First-principles data

Q: What does r2SCAN give for Ba2O6TaV in I4/mmm, tetragonal?
A: The Néel temperature T_N is 104 K, the mean-field ordering temperature is 138 K, the Weiss temperature θ_W is -148 K, the magnon band width is 38 meV, the maximum magnon propagation speed is 23 km/s and the lowest magnon propagation speed is 16 km/s.

Task: estimate the r2SCAN+rVV10 result for C13H14CdCl2N2 in P2/c, monoclinic.
Answer: number of electrons in occupied 2p states per N atom 4.0, occupied N 2p band center relative to the valence band maximum -6.28 eV, number of electrons in occupied 1s states per H atom 0.6, occupied H 1s band center relative to the valence band maximum -6.32 eV, number of electrons in occupied 4d states per Cd atom 10 and occupied Cd 4d band center relative to the valence band maximum -7.62 eV

Task: estimate the r2SCAN result for AlGePt5 in P4/mmm, tetragonal.
Answer: number of electrons in occupied 5d states per Pt atom 9.0, occupied Pt 5d band centre relative to E_F -3.33 eV, number of electrons in occupied 3p states per Al atom 2.1, occupied Al 3p band centre relative to E_F -4.82 eV, number of electrons in occupied 4s states per Ge atom 1.4 and occupied Ge 4s band centre relative to E_F -9.79 eV

Q: What does r2SCAN give for LuO6Ra2Ru in Fm-3m, cubic?
A: The size of the O NMR quadrupolar coupling C_Q is 3.99 MHz and the highest zero-field quadrupole resonance frequency of the O nuclei is 1.20 MHz.

Q: What does r2SCAN give for Sr2IrAgC in P4/mmm?
A: The formation enthalpy is -0.28 eV/atom.

Task: estimate the r2SCAN result for P2PuZn2 in P-3m1, trigonal.
Answer: interband part of Im ε(ω) at a photon energy of 3 eV 12 and interband part of Im ε(ω) at a photon energy of 5 eV 14

Q: What does r2SCAN give for AgAl3Y2 in Cm, monoclinic?
A: The incompressibility is 81 GPa.

Task: estimate the r2SCAN result for Ca6CrN5 in P6_3/mcm, hexagonal.
Answer: electron density-of-states effective mass 6.2 mₑ, effective density of states in the conduction band at room temperature 3.9e+20 per cm³, energy separation to the next conduction band of the same spin 0.00 eV, hole effective mass 32 mₑ, density-of-states mass m_d* for holes 12 mₑ and effective DOS N_v (T = 300 K) 1e+21 per cm³

Task: estimate the r2SCAN result for C4NbSc5 in C2/m, monoclinic.
Answer: product of resistivity and electron mean free path along the least favourable axis 70.3 ×10⁻¹⁶ Ω m²

Q: What does r2SCAN give for Ag2Al in Pnma, orthorhombic?
A: The interband ε_2 averaged over 800–2500 nm is 18.

Task: estimate the r2SCAN+rVV10 result for Nd3Bi7 in Immm.
Answer: electronic density of states at the Fermi level N(E_F) 0.53 per eV per atom

Q: What does r2SCAN give for PSTm in Pnma, orthorhombic?
A: The electron effective mass m* is 0.26 mₑ.